Computed values

4H-SiC (space group P63mc), Cl on C's site next to a vacancy of C, 4H polytype, charge +2, spin 1/2, on the quasi-cubic site of C and the quasi-cubic site of C, about C1 symmetry, nucleus: Si with 4 C at 1.88 to 1.89 Å, 6.25 Å from the atom with the most spin
functional: HSE06
Voronoi spin population of the atom: 0.014 electrons
spin-up minus spin-down s occupation in the atom's PAW sphere: 0.002 electrons
Np↑ − Np↓ in the atom's PAW sphere: 0.006 electrons
Nd↑ − Nd↓ in the atom's PAW sphere: 0.002 electrons

diamond cubic Si (space group Fd-3m), Au-H pair (Au_{Si}–H_{i}), charge 0, spin 1, about Cs symmetry, nucleus: Si with 3 Si at 2.33 to 2.35 Å and 1 Au at 2.36 Å, 2.36 Å from the atom with the most spin
functional: DD-PBE0 on HSE06 geometries
remark: the ground state is unsure
Voronoi spin population of the atom: 0.108 electrons

monoclinic HfO2, Mo substitutional on Hf (MoHf), charge -1, spin 3/2, about C1 symmetry, nucleus: Hf with 7 O at 2.03 to 2.24 Å, 3.35 Å from the atom with the most spin
functional: HSE06
Voronoi spin population of the atom: 0.007 electrons
Nd↑ − Nd↓ in the atom's PAW sphere: 0.007 electrons

β-Si3N4, Ti-H pair (Ti_{Si}–H_{i}), charge -2, spin 1/2, about Cs symmetry, nucleus: Ti with 1 H at 1.78 Å and 4 N at 1.93 to 2.07 Å, part of the defect and with the most spin
functional: HSE06
Voronoi spin population of the atom: 0.838 electrons
spin-up minus spin-down s occupation in the atom's PAW sphere: 0.006 electrons
Np↑ − Np↓ in the atom's PAW sphere: 0.006 electrons
Nd↑ − Nd↓ in the atom's PAW sphere: 0.807 electrons